Simulation summary

InOsO4 [P21212]
functional: HSE06 hybrid DFT
theoretical lowest direct bandgap: 1.55 eV

AlIn2O4 [P21/m]
functional: r2SCAN meta-GGA
theoretical lowest direct bandgap: 2.57 eV